When Cu$_3$KLi$_2$P$_2$ in R-3m, no. 166 is calculated with hybrid DFT (HSE06), the calculated lowest direct bandgap is 0.89 eV.

When AlH$_6$Y in R-3m, no. 166 is calculated with r²SCAN+rVV10, the heat of formation is -0.38 eV/atom.

We ran DFT (r2SCAN) on Al$_3$CTh in Cmcm, no. 63 and found that its average volume per atom is 17.6 A^3/atom.

When AlF$_4$Ga in P4/mmm, no. 123 is calculated with r²SCAN+D4, the net spin moment is 0.00 Bohr magnetons per atom.